Compound, Space group, System, Theory, Remark, Result
"Ru(0001), with a full layer of H in fcc hollows", -, "C atom (bonded to 2 C, and to 2 Ru of the surface) of intact adsorbed 3-hexyne, coverage 0.99 per nm²", r2SCAN ΔSCF on r2SCAN+rVV10 geometries, "its lab check passed, but had no case like this; at best metastable, as a reacted form is lower; a bond of the surface opens", C 1s XPS peak position on a Fermi-referenced binding-energy scale calibrated with one measured line 283.73 eV
Cu, #225, "freestanding (100) thin film (t = 3.93 nm), 22-layer slab at 300 K, current in the [001] direction", RPBE on rescaled r2SCAN geometries, not checked against measurements, width-normalised ballistic conductance for a chemical potential shift of -0.2 eV 51.5 G₀/nm; width-normalised ballistic conductance for a chemical potential shift of -0.1 eV 52.2 G₀/nm; width-normalised ballistic conductance for a chemical potential shift of +0.1 eV 54.5 G₀/nm; width-normalised ballistic conductance for a chemical potential shift of +0.2 eV 54.4 G₀/nm
Si, #227, "Ga solute atom at an Si lattice site, coherent TB on (111),, charge state 0, carrier included as in heavily doped material, relative to the bulk site", PBEsol on rescaled r2SCAN geometries (VASP), not checked against measurements, "E_seg (hexagonal stacking, 1.2 Å from the fault midplane) -0.056 eV; site energy at 2.0 Å from the fault center (cubic stacking) -0.036 eV"
rutile TiO2 with 3 Ga for Ti and 3 Ta for Ti in 8 formula units, -, "one quasi-random cell, stress-free, space group Imm2, the ideal rutile cell's axes a ≤ b, single domain at 0 K and fixed strain", DFT-PBEsol, "the same calculation in r2SCAN+rVV10 missed its lab check; a very soft mode makes the permittivity uncertain along one axis; the cell is polar, so this may be a frozen ferroelectric's response; its symmetry isn't settled; undoped rutile TiO2 comes out much too soft", lowest principal static k-value 33.0; middle principal value of the diagonalised static permittivity tensor 77.0; max. principal static k-value 108